DFT-PBEsol predicts that Ag₂AuSn₃ in No. 42 (-1% axial strain in the [100] direction) has a lattice constant a of 5.489 Å, a lattice constant b of 9.635 Å, a lattice constant c of 9.582 Å, a density of 10.08 g/cm³, a mean distance to the nearest neighbour of 2.831 Å and a shortest distance from Au to its first shell of neighbours of 2.852 Å.

DFT-PBE gives AlCr₂N₃Ti₂ in No. 186 (ε_biax = -1.5% in the (0001) plane) a lattice constant a of 2.940 Å, a lattice constant c of 22.75 Å, a density of 5.241 g/cm³, a mean distance to the nearest neighbour of 2.121 Å, a shortest distance from Al to its first shell of neighbours of 2.746 Å and a longest distance from Al to its first shell of neighbours of 2.940 Å.

DFT-PBEsol gives Al₂Mo₃Nb₃ in No. 155 (ε_biax = +2% in the (0001) plane) a lattice constant a of 7.264 Å, a lattice constant c of 8.525 Å, a density of 7.934 g/cm³, a mean distance to the nearest neighbour of 2.598 Å, a shortest distance from Mo to its first shell of neighbours of 2.534 Å and a longest distance from Mo to its first shell of neighbours of 3.183 Å.

DFT-PBE predicts that alarsite (aluminum arsenate) (+0.8% axial strain in the [0001] direction) has a lattice constant a of 5.129 Å, a lattice constant c of 11.58 Å, a density of 3.133 g/cm³, a mean distance to the nearest neighbour of 1.725 Å, a shortest distance from As to its first shell of neighbours of 1.714 Å and a longest distance from As to its first shell of neighbours of 1.718 Å. Experimentally, unstrained AlAsO4 (P3121) has a density of 3.25 g/cm³. Experimentally, unstrained AlAsO4 (hexagonal, P3121) has a = 5.04, c = 11.24 Å.